Computed values

With transition-state theory on optB88-vdW//r2SCAN+rVV10, we obtain for the reaction O-H* + Cu(dmap)2 → O-Cu(dmap)* + Hdmap (Cu(dmap)2 = bis(1-dimethylamino-2-propoxo)copper) on amorphous SiO2 with 4.1 OH per nm² (1.45 nm² cell, gas at 10 Pa) (remark: not checked against measurements; one patch of a glass that a learned potential made; the slab has a lower form) an Arrhenius activation energy for desorption of the gaseous product at 250 °C of 0.96 eV and a log10(k_des/s⁻¹) of the gaseous product at 250 °C of 9.8.
Calculations on the reaction [CH3S]* + HfCl4 → Cl* + [CH3S]HfCl3 at a full inhibitor layer of methanethiol (bound by MeSH + OH* → CH3S* + H2O; 3.3 per nm²), less one molecule per cell, on amorphous HfO₂ surface bearing 6.7 OH groups per nm² (1.19 nm² supercell, gas pressure 10 Pa) with transition-state theory on rev-vdW-DF2//r2SCAN+rVV10 (remark: not checked against measurements; in the adsorbed product the ligand only bridges to the surface; one patch of a glass that a learned potential made; with estimated vibrations) yield an Arrhenius activation energy for desorption of the gaseous product at 250 °C of 1.36 eV and a log10(k_des/s⁻¹) of the gaseous product at 250 °C of 6.1.